Calculated properties

* rock-salt HgTe (Fm-3m), r2SCAN structure: r2SCAN + spin-orbit coupling (remark: without dispersion, so weakly bound layers or chains may lie too far apart; the lattice has imaginary phonons at 295 K in one or more functionals) ballistic conductance per area (across the (001) plane) 0.548 ×10¹⁵ S/m², ballistic conductance per area (across the (110) plane) 0.605 ×10¹⁵ S/m², ballistic conductance per area (across the (111) plane) 0.621 ×10¹⁵ S/m²
* single Al adatom at an Si-substituted B-type step of Al(111), with every second edge atom replaced by Si: transition-state theory on r2SCAN+rVV10 (remark: this method missed its lab check on barriers; the added element's arrangement is assumed) rate per path of hopping on the terrace (25 °C) 3.3e+10 s⁻¹, rate per path of hopping on the terrace (100 °C) 8.6e+10 s⁻¹
* m-HfO2 (111) slab in vacuum (P21/c, 5 cation layers), with 2 × (O replaced by 2 F) on each face per 49 Å² cell: r2SCAN+rVV10 (remark: not checked against measurements) mean cation Bader charge in cation layer 1 (counted from the surface, mean of both faces) 2.68 e, mean cation Bader charge in cation layer 2 (counted from the surface, mean of both faces) 2.65 e, mean cation Bader charge in cation layer 3 (counted from the surface, mean of both faces) 2.65 e
* additional rhodium atom in the amorphous W39Si23N38 matrix, relaxed from the largest voids, mean over sites: r2SCAN meta-GGA (remark: a learned potential made the glass) Bader charge of Rh (at rest) -0.28 e, Bader volume of Rh (at rest) 17.9 Å³, magnetic moment of Rh (at rest) 0.1 μB, distance from Rh to its nearest atom (at rest) 2.11 Å
* C1 N4 Si2 (Aea2), H substituting for N (H(N)), on the 8b site with 1 C neighbours at a mean 1.21 Å: HSE06 hybrid DFT (remark: a further charge may be stable; the carriers may be the host's own; a charge may not be stable) lowest stable charge -2 e
* SiCl2(AsH3) → SiCl2 + AsH3 (gas phase): B2GP-PLYP-D3(BJ)//ωB97X-D3(BJ) (remark: not checked against measurements) bond dissociation energy at 0 K 0.26 eV
* Ge(100)-(2×1):H with one H per dimer atom, etch step (*Ge)2(*GeH)GeH + H2O(g) → (*Ge)2(*GeH)Ge(OH) + H2(g) (H2O replacing H), 1.28 nm² cell: HSE06-D3(BJ)//r2SCAN+rVV10 (remark: r2SCAN+rVV10 missed its lab check on barriers) activation barrier (from the adsorbed state) 1.96 eV, transition-state energy (relative to the separated reactants) 1.72 eV, reverse barrier (from the adsorbed products) 1.68 eV, overall barrier (largest rise from any state to a later one, desorption included) 1.96 eV
* Hf0.5Zr0.5O2 in the polar orthorhombic Pca2_1 structure with Al replacing 6.25% of the cations and O vacancies on 1.56% (compensating) and 1.56% (uncompensated) of the O sites, stress-free, one quasi-random Hf15Zr15Al2O62 cell, single domain, axis 1 the long one and 3 along the polarization as counted from fluorite: r2SCAN+rVV10 clamped-ion piezoelectric constant e33 0.57 C/m², internal-strain part of the piezoelectric constant e33 -2.14 C/m², clamped-ion elastic constant C33 439 GPa
* Ge-H bond cleavage in GeH(SiH3)2-H (SiGe cluster model) by aqueous HF, 3 further explicit waters, etchant at 1 mol/L, direct path with no adduct: LC-ωPBE-D3(BJ)/SMD//B3LYP-D4 (remark: this method missed its lab check) Gibbs energy of the reactant complex relative to the separated reactants (25 °C) 29.0 kJ/mol, Gibbs energy of the transition state relative to the separated reactants (Ge-F forms, Ge-H breaks and 4 H transfers, 25 °C) 150.5 kJ/mol, Gibbs energy of the product complex relative to the separated reactants (25 °C) 24.5 kJ/mol
* oxo-transfer reaction WO2Cl2 + CO → WOCl2 + CO2 in the gas phase: ωB97X-D3(BJ) reaction entropy at 298 K and 1 bar 15.1 J/(mol K), zero-point contribution to the reaction enthalpy 6.5 kJ/mol
* amorphous 3:1:2 indium-gallium-zinc oxide, O atom (neighbours Zn at 1.95 Å (which has 4 O), In at 2.04 Å (5 O), In at 2.08 Å (5 O); 3.53 Å from the defect) at an O vacancy holding one H (charge -1; as H on metal; the missing O was bonded to 1 In, 1 Ga and 2 Zn; nearest metals Zn at 1.9 Å, Ga at 1.9 Å, Zn at 2.4 Å, In at 3.2 Å and Ga at 3.4 Å): HSE06 on r2SCAN geometries (remark: such values missed their lab check; a learned potential made the glass; it may ionize in a larger cell; metals trap two of the electrons, and in HSE06 such forms are almost never as stable as charge +1) quadrupole coupling C_Q of ¹⁷O 5.74 MHz, field-gradient asymmetry η 0.13
* gas-phase dissociative electron attachment e⁻ + Si(OtBu) → Si⁻ + OtBu: r2SCAN-D4//ωB97X-D3(BJ) (remark: not checked against measurements) thermochemical threshold energy at 0 K 2.93 eV
* 3C-SiC (F-43m), B substituting for Si (B(Si)), 3C polytype, charge 0, spin 1/2, about C3v symmetry, nucleus: Si with 4 C at 1.89 Å, 4.65 Å from the atom with the most spin, mean of 3 alike: HSE06 hybrid DFT (remark: the isotropic part lacks core polarization) isotropic ²⁹Si hyperfine coupling a -2.16 MHz, axial ²⁹Si hyperfine coupling b (A∥ = a + 2b) -1.03 MHz
* clean Cu(111) surface, reaction [C4H4N]* + Hf(NMe2)4 → NMe2* + [C4H4N]Hf(NMe2)3* (Hf(NMe2)4 = tetrakis(dimethylamido)hafnium) at a full inhibitor layer of pyrrole (bound by pyrrole → C4H4N* + ½ H2; 4.0 per nm²), 1.48 nm² cell, gas at 10 Pa: transition-state theory on rev-vdW-DF2//r2SCAN+rVV10 (remark: not checked against measurements; a product has no bond to the surface, and might desorb; the product can fall back, so it assumes a further step that takes 1 s; with estimated vibrations) log10 of the net rate per site in s⁻¹, ignoring competing reactions (150 °C) -20.3, log10 of the net rate per site in s⁻¹, ignoring competing reactions (250 °C) -18.5, log10 of the net rate per site in s⁻¹, ignoring competing reactions (350 °C) -18.5
* amorphous 3:2:1 indium-gallium-zinc oxide, O atom (bonded to 3 In and 1 Ga; 3.06 Å from the defect) at an O vacancy (charge 0; the missing O was bonded to 3 In and 1 Ga; nearest metals Ga at 1.4 Å, In at 1.8 Å, In at 2.3 Å, In at 2.9 Å and Ga at 3.7 Å): r2SCAN meta-GGA (remark: not checked against measurements; a learned potential made the glass; the structure isn't a minimum in HSE06; with the core hole its sign may differ) initial-state O 1s binding-energy shift (relative to its element's mean in the defect-free film) -0.41 eV, initial-state O 1s binding-energy shift (relative to the same atom without the defect) -0.17 eV
* surface reaction SiBr2I(ads) → SiBrI(ads) + Br(ads) on C49-TiSi2(021) with Si termination (lattice parameters a < c < b): r2SCAN+rVV10//rev-vdW-DF2 (remark: the same calculation in rev-vdW-DF2 missed its lab check; the surface itself rearranges; a bond is so stretched that an adsorbate may be little more than its pieces; the barrier may be far too high, as the path may not begin at the reactant's lowest pose) activation barrier from the adsorbed reactant 0.64 eV
* H interstitial close to the Si(001)/Si2N2O interface, 4.3 Å into the amorphous Si2N2O from interface 2, bonded to 1 N at charge +1, bonded to 2 Si at charge -1: HSE06 hybrid DFT (remark: one site in one model) net spin moment (charge state +1) 0.00 μB, length of the H atom's shortest bond, to N (charge state +1) 1.029 Å, intrinsic atomic orbital (IAO) charge of the H atom (charge state +1) 0.32 e
* (101)-oriented α-cristobalite SiO2 with a single-silanol surface concentration of 4.9 × 10¹⁴ cm⁻², C atom (in C12H33N4Ti; bonded to 2 H, N and C; C-N 1.49 Å, C-C 1.52 Å) of reacted Ti(NEtMe)4 (turned into C12H33N4Ti (with H from the slab, on O)), coverage 0.61 per nm²: HSE06 ΔSCF on r2SCAN+rVV10 geometries (remark: its lab check passed, but had no case like this; other products may be lower) core-level C 1s binding energy (from the vacuum level of the adsorbate-free surface, calibrated to one measured line) 291.39 eV
* transition state of the gas-phase oxygen transfer RhCl(CO)2 + N2O → RhOCl(CO)2 + N2, triplet path: ωB97X-D3(BJ) N-O distance (breaking bond) 1.31 Å, N-O Mayer bond order (breaking bond) 1.15, Rh-O distance (forming bond) 2.21 Å, Rh-O Mayer bond order (forming bond) 0.47
* homogeneous gas reaction in which GeCl4 and BH3 swap ligands to yield GeHCl3 and BH2Cl: PBE0-D3(BJ)//ωB97X-D3(BJ) (remark: not checked against measurements) activation enthalpy at 298 K (from separated reactants, singlet path) 24.3 kJ/mol
* amorphous 3:1:1 indium-gallium-zinc oxide, In atom (with a share of the trapped electrons; neighbours O at 2.01, 2.15, 2.17 and 2.36 Å; nearest metal Ga at 2.63 Å; 1.63 Å from the defect) at an O vacancy holding one H (charge -1; as H on metal; the missing O was bonded to 2 In and 2 Zn; nearest metals Ga at 1.6 Å, In at 1.6 Å, Zn at 2.1 Å, Ga at 3.2 Å and Zn at 3.4 Å): r2SCAN ΔSCF (remark: not checked against measurements; a learned potential made the glass; it may ionize in a larger cell; metals trap two of the electrons, and in HSE06 such forms are almost never as stable as charge +1; without the cell's charged background, about 0.2 eV higher per unit of positive charge) core-level In 3d binding-energy shift (relative to its element's mean in the defect-free film) -0.78 eV
* amorphous InGaZnO4, O atom (bonded to 2 In and 1 Ga; 3.43 Å from the defect) at an O vacancy (charge +2; the missing O was bonded to 3 In and 1 Ga; nearest metals In at 2.2 Å, Ga at 2.2 Å, In at 2.4 Å, In at 2.9 Å and Zn at 3.5 Å): r2SCAN meta-GGA (remark: such values missed their lab check; a learned potential made the glass) quadrupole coupling C_Q of ¹⁷O 4.13 MHz, field-gradient asymmetry η 0.30
* vitreous Zn2SiO4, reaction Si-O + H2O → Si-OH + H-O of one molecule with one Si-O bond, at one 1.62 Å bond picked for a low transition state, with the attacked Si bonded to 4 O, and the leaving O to 1 Si and 2 Zn at angles of 95° and 142° to the bond: transition-state theory on r2SCAN+rVV10 (remark: not checked against measurements; a learned potential made the glass; other bonds change too; the search is unsure in glasses with a metal; rough, as the saddle's unstable mode wasn't resolved; the attacked bond doesn't fully break; includes a lasting rearrangement of the glass; no tunnelling or back reaction) log10 of the rate per bond in s⁻¹ (in equilibrium with the gas at 1 bar, 400 °C) 5.6, log10 of the rate per bond in s⁻¹ (in equilibrium with the gas at 1 bar, 900 °C) 5.1
* isolated system of one neutral silicon atom and one neutral manganese atom, lowest electronic state found, relative to the separate atoms: scalar-relativistic MP2 (remark: not checked against measurements) interaction energy (0.45 Å apart) 976.7 eV, interaction energy (0.5 Å apart) 723.9 eV, interaction energy (0.6 Å apart) 424.3 eV, interaction energy (0.7 Å apart) 264.8 eV, interaction energy (0.8 Å apart) 162.8 eV, interaction energy (0.9 Å apart) 97.36 eV
* clean W(110) surface, Cl atom (bonded to Si, and to W of the surface) of intact adsorbed SiMe3Cl, coverage 0.88 per nm²: PBEsol ΔSCF on r2SCAN+rVV10 geometries (remark: not checked against measurements; at best metastable, as a reacted form is lower) core-level Cl 2p3/2 binding-energy shift (relative to Cl bonded to Si in gaseous SiMe3Cl, after adding the adsorbate-free surface's work function) -0.51 eV
* hydrogen-passivated silicon (110) surface, reaction AsH3(g) + H* → AsH2* + H2(g) (exchange with a surface group; the two bonds swap partners) at a surface Si atom, 1.25 nm² cell: ωB97M-V//r2SCAN+rVV10 (remark: not checked against measurements) activation barrier (from the adsorbed state) 2.46 eV, transition-state energy (relative to the separated reactants) 2.27 eV, reverse barrier (from the adsorbed products) 2.65 eV, overall barrier (largest rise from any state to a later one, desorption included) 2.46 eV
* amorphous Si2N2O with 1.7 NH2, 3.4 OH and 3.4 NH per nm², etch step (*NH)2(*O)SiF + HF(g) + NH3(g) → (*NH)(*O)SiF2 + *NH2 + NH3(g) (HF breaking the Si-N back bond, with NH3 as the proton's relay), at the Si that starts bonded to F at 1.59, O at 1.64, N at 1.69 and N at 1.71 Å, whose 1.71 Å bond breaks, 1.18 nm² cell: transition-state theory on rev-vdW-DF2//r2SCAN+rVV10 (remark: r2SCAN+rVV10 missed its lab check on barriers; its edge-sharing tetrahedra may be unusually reactive; one patch of a glass that a learned potential made; one site of one small amorphous model; the surface is metastable, as it has a lower form) log10 of the rate constant of crossing the barrier in s⁻¹ (from the adsorbed state, 25 °C) 5.2, log10 of the rate constant of crossing the barrier in s⁻¹ (from the adsorbed state, 250 °C) 7.8, log10 of the rate constant of crossing the barrier in s⁻¹ (from the adsorbed state, 600 °C) 9.2
* Σ41 (540)[001] symmetric tilt grain boundary in fcc Ag: LAK + Landauer transport (remark: the same calculation in r2SCAN missed its lab check; a lower structure may exist; may depend on the cell's size) specific resistance 0.0715 fΩ m², mean electron reflection probability 6.08 %, Landauer conductance per area 0.8499 ×10¹⁵ S/m²
* Si on Zr's site in a stack of orthorhombic Hf0.5Zr0.5O2 between W(001) electrodes with 6.0 more O per nm², 3.5 Å from the electrode's outer plane at interface 1, in the orthorhombic Hf0.5Zr0.5O2, at a site bonded to 7 O, 7.5×10¹³ per cm²: LAK (remark: one site in one model; the defect moves or rebonds away from this site; includes a wider rearrangement of the stack; another form of the defect shifts it differently; only its sign was checked against measurements) shift of the electron barrier (positive if the effective work function rises) -0.32 eV
* Ga1 N1, Ag substituting for Ga (Ag(Ga)), in its lowest form at each charge: HSEsol (remark: not checked against measurements) transition level above valence band (0/-1) 1.27 eV, pressure coefficient of the transition level's height above the valence band (0/-1) 4 meV/GPa, pressure coefficient of the transition level's depth below the conduction band (0/-1) 32 meV/GPa
* CH2NCH* → CH2NC* + H* on the Ni/Si-terminated NiSi(010) surface (lattice parameters b < a < c): RPBE//rev-vdW-DF2 (remark: not checked against measurements) reaction energy (each species adsorbed separately) 0.34 eV
* InSb (F-43m), coherent twin boundary on (111), a rotation twin, under 2% tensile biaxial strain in the plane: HSE06 on r2SCAN geometries (remark: not checked against measurements; the cell has little or no gap) fault energy 19.0 mJ/m²